BaSrTiSe4 (P21/m), Zr substituting for Ti, 1 in 4 | ωB97X | calculated largest eigenvalue gap in the neighborhood of the Fermi level: 7.719 eV | calculated energy of the lowest unoccupied state relative to the highest occupied state: 7.719 eV
Cu2Al (I41/amd), (001) surface, 5.6 Å film | DFT-PBEsol | E_surf: 1.65 J m⁻²
In6P3As2Sb (Pm), neutral As interstitial, supercell size: 24 atoms | DFT-r2SCAN | max. displacement of host atoms: 1.358 Å
PtS2 (Fd-3m) | DFT-PBEsol | E_f: -0.43 eV per atom; vs measured: PtS2 (P-3m1): formation enthalpy = -108.8 kJ/mol
Sr2Sn2Se3S (Cm) | DFT-HSE06 | calculated band gap: 0.65 eV
SnTiS4 (Imma), (110)-oriented surface, slab thickness = 5.0 Å | DFT (LDA) | VBM depth below vacuum: 6.06 eV
AlAu2U (Pnma) | HISS (remark: not the ground state) | density of states N(E) averaged over approximately E_F ± 0.4 eV: 0.340 states/eV per atom | electron spin polarization in an energy window around E_F: 19.04 % | largest atomic spin magnetic moment: 1.999 Bohr magnetons
Al4Pt3IrY2 (P-4m2), Ta dopant on an Y site, 1-in-8 replacement | r2SCAN+D3(BJ) | density of states N(E) averaged over approximately E_F ± 0.4 eV: 0.508 states/eV per atom
VS (Pnma) | AM05 | calculated band gap: 0.00 eV
ZnRhSb (F-43m), (110)-oriented surface, slab thickness = 17.1 Å | MVS | density of states N(E) averaged over approximately E_F ± 0.2 eV: 0.512 states/eV per atom
Ga6ZnCa2 (C2/m), (110)-oriented surface, slab thickness = 10.1 Å | DFT-HSE06 (remark: doubtful: it includes the strain energy of another functional's geometry) | E_surf: 0.83 J m⁻²
Al2AsSb (Pmc21) | DFT-r2SCAN | electron effective mass: 0.20 m_0